DFT (r2SCAN) gives ZrTaB₄ in P6/mmm, No. 191 a theoretical density of 9.05 g/cm3, an energy relative to the most stable decomposition products of 13 meV/atom, a crystal binding energy relative to isolated atoms of 7.29 eV per atom and a DOS at the Fermi level of 0.21 per eV per atom.
DFT (r2SCAN) gives Ga2GeS in I-42d a theoretical density of 4.59 g/cm3 and an energy relative to the most stable decomposition products of 8 meV/atom.
hybrid DFT (HSE06) predicts that AgCuIn₁₀S₁₆ in P4̄m2, No. 115 has a theoretical density of 4.83 g/cm3 and an energy relative to the most stable decomposition products of -1 meV/atom.
DFT (r2SCAN) predicts that Y₃Ni₄B₄C₃ in I4/mmm, No. 139 has a theoretical density of 6.01 g/cm3, an energy relative to the most stable decomposition products of 1 meV/atom, a crystal binding energy relative to isolated atoms of 6.20 eV per atom and a DOS at the Fermi level of 0.29 per eV per atom.
r2SCAN+rVV10 gives Zn4BeS5 in I-4m2 a theoretical density of 3.91 g/cm3, an energy relative to the most stable decomposition products of 21 meV/atom and a crystal binding energy relative to isolated atoms of 3.61 eV per atom.
r2SCAN+rVV10 gives rosiaite-type SrSb₂O₆ a theoretical density of 5.49 g/cm3, an energy relative to the most stable decomposition products of -86 meV/atom and a crystal binding energy relative to isolated atoms of 4.87 eV per atom.
r2SCAN+U gives RaCuZnF7 in P21/c a theoretical density of 6.07 g/cm3 and an energy relative to the most stable decomposition products of -48 meV/atom.
DFT (r2SCAN) predicts that Ag₂MgSiSe₃S in Pc, No. 7 has a theoretical density of 4.59 g/cm3, an energy relative to the most stable decomposition products of 24 meV/atom and a crystal binding energy relative to isolated atoms of 3.50 eV per atom.
r2SCAN+rVV10 gives Ho₃GaS₆ in Cmc2₁, No. 36 a theoretical density of 5.66 g/cm3 and an energy relative to the most stable decomposition products of -8 meV/atom.
As measured, Rb2S3 (Cmc21) has a density of 2.68 g/cm³. r2SCAN+rVV10 gives Rb₂S₃ in Cmc2₁, No. 36 a theoretical density of 3.01 g/cm3, an energy relative to the most stable decomposition products of -43 meV/atom and a crystal binding energy relative to isolated atoms of 3.15 eV per atom.
DFT (r2SCAN) gives CaNiSiN in P4/nmm a theoretical density of 4.20 g/cm3, an energy relative to the most stable decomposition products of 4 meV/atom, a crystal binding energy relative to isolated atoms of 5.06 eV per atom and a DOS at the Fermi level of 0.23 per eV per atom.
DFT (r2SCAN) predicts that MgSb4Se7 in P-3m1 has a theoretical density of 5.43 g/cm3, an energy relative to the most stable decomposition products of 34 meV/atom and a crystal binding energy relative to isolated atoms of 2.92 eV per atom.